Calculated properties

Q: What does DFT (PBEsol) give for a neutral missing H atom (V_H) in CoCs₃H₆ (Fm-3m) (30-atom cell)?
A: The M_tot per cell is 1 μ_B and the largest atomic spin magnetic moment is 0.610 μ_B.

Task: estimate the rVV10 result for a neutral missing F atom (V_F) (site 2 of 2) in PdO₂F₂ (P-1) (30-atom cell, from the pure elements).
Answer: defect formation enthalpy ΔH_f 2.88 eV